compound, symmetry, case, theory, remark, E_form [eV]
Zr2GaN, "P6_3/mmc, hexagonal", "neutral Ga self-interstitial, 32-atom cell, from the pure elements", r2SCAN+SOC, doubtful, -0.12
Y2Co2Ga, "P4/mbm, tetragonal", "neutral Ga on the Co site, 30-atom cell, from the pure elements", DFT-r2SCAN, -, -0.85
Mg2Pb5S5Se2, "Cm, monoclinic", "neutral Se on the Pb site (site 5 of 5), 42-atom cell, from the pure elements", AM05, doubtful: it includes the strain energy of another functional's geometry, 2.49
ScHfPd6, "P6_3/mmc, hexagonal", "neutral Sc on the Pd site (site 2 of 2), 32-atom cell, from the pure elements", r2SCAN+SOC, doubtful: it includes the strain energy of another functional's geometry, 0.63
Sc5PtNi4, "P4/mmm, tetragonal", "neutral Sc vacancy (site 3 of 3), 40-atom cell, from the pure elements", DFT-r2SCAN, -, 2.91
Mg2Sc3Pd3, "P6_3/mcm, hexagonal", "neutral Pd on the Mg site, 32-atom cell, from the pure elements", PET-MAD-S 1.6 (machine-learned potential), -, -0.35
Au2Cu3, "R-3m, rhombohedral", "neutral Cu vacancy, 35-atom cell, Cu-rich", DFT-PBEsol, -, 0.54
BaMgAu, "P-6m2, hexagonal", "neutral C in an interstitial position, 24-atom cell, from the pure elements", DFT-PBEsol, doubtful, 2.11
Ga5Al2As2Sb5, "P1, triclinic", "neutral Ga vacancy (site 2 of 5), 28-atom cell, from the pure elements", DFT-r2SCAN, -, 3.00
Sc2Hf2Zr, "R-3m, rhombohedral", "neutral Hf self-interstitial, 35-atom cell, from the pure elements", vdW-DF2, doubtful: it includes the strain energy of another functional's geometry, 3.00
Zr3NbCu2, "P4/mmm, tetragonal", "neutral Nb vacancy, 24-atom cell, from the pure elements", DFT-r2SCAN, -, 1.47
CdHgGeSe4, "I-4, tetragonal", "neutral Cd on the Hg site, 35-atom cell, from the pure elements", AM05, doubtful: it includes the strain energy of another functional's geometry, -0.33
CdSbO3, "R3, rhombohedral", "neutral Cd vacancy (site 2 of 2), 30-atom cell, from the pure elements", r2SCAN+rVV10, doubtful: it includes the strain energy of another functional's geometry, 1.71
CeAl2Ge2, "P-3m1, trigonal", "neutral Ce vacancy, 30-atom cell, from the pure elements", DFT-r2SCAN, doubtful: the cell isn't fully relaxed, 2.35
ScHf2Ga9, "P4/mmm, tetragonal", "neutral Sc self-interstitial, 48-atom cell, from the pure elements", DFT-PBEsol, -, 1.28
LaAg6Al6, "C2/m, monoclinic", "neutral Ag vacancy (site 2 of 3), 26-atom cell, from the pure elements", DFT-PBEsol, -, 1.17
MgZnGa4O8, "R3m, rhombohedral", "neutral Zn on the Mg site, 56-atom cell, from the pure elements", optB88-vdW, doubtful: it includes the strain energy of another functional's geometry, 3.33
CaPt3P, "C2/m, monoclinic", "neutral Pt vacancy (12-fold site), 30-atom cell, from the pure elements", MS-PBEl, doubtful: it includes the strain energy of another functional's geometry, 1.37
SrPt4ZnSb, P-1, "neutral Pt vacancy (site 2 of 4), 42-atom cell, from the pure elements", DFT-HSE06, doubtful: it includes the strain energy of another functional's geometry, 2.42
Cd4SnS3Te2, Cm, "neutral Te vacancy (next to 3 Cd and 3 Sn), 30-atom cell, from the pure elements", DFT-r2SCAN, -, 1.43
TaNb12Sb3, Pmmm, "neutral Nb vacancy (site 1 of 5), 32-atom cell, from the pure elements", DFT-PBEsol, -, 3.52
TaNb2WCo8, P3m1, "neutral Nb vacancy (next to 12 Co, 1 Nb and 3 Ta), 36-atom cell, from the pure elements", DFT-r2SCAN, "doubtful: the cells may be in different spin or electronic states, so their differences needn't come from the stated change", -0.89
Au7Sb3, P-1, "neutral Au-on-Sb antisite (10-fold site), 30-atom cell, Au-rich", DFT-r2SCAN, -, 0.05
BaMn2As2O, "P4/mmm, tetragonal", "neutral As vacancy, 24-atom cell, from the pure elements", DFT-r2SCAN, doubtful: it includes the strain energy of another functional's geometry, 0.68
In2AlP3, "Pm, monoclinic", "neutral P vacancy (site 6 of 6), 24-atom cell, from the pure elements", DFT-HSE06, doubtful: it includes the strain energy of another functional's geometry, 3.52
In3Al3P5Sb, "Cm, monoclinic", "neutral Sb on the In site (site 1 of 3), 36-atom cell, from the pure elements", TPSS, doubtful: it includes the strain energy of another functional's geometry, 1.68
Ta3In, "Pm-3n, cubic", "neutral Ta on the In site, 32-atom cell, Ta-rich", DFT-PBEsol, -, -0.81
Ru2PtGa4, "I4/mmm, tetragonal", "neutral He in an interstitial position, 28-atom cell, from the pure elements", DFT-r2SCAN, -, 1.25
Zr5C3Sn2, "P-1, triclinic", "neutral Zr vacancy (site 3 of 3), 30-atom cell, from the pure elements", DFT-r2SCAN, -, 4.97
KTaO3, Pm-3m, "neutral H interstitial, 40-atom cell, from the pure elements", DFT-HSE06, doubtful: it includes the strain energy of another functional's geometry, 1.60
TaSiTe, "P4/nmm, tetragonal", "neutral Si on the Te site, 24-atom cell, from the pure elements", DFT-r2SCAN, doubtful: it includes the strain energy of another functional's geometry, 1.37
Y4As3Sb, Cmmm, "neutral Y vacancy (next to 4 As and 2 Sb), 32-atom cell, from the pure elements", DFT-PBEsol, -, 5.59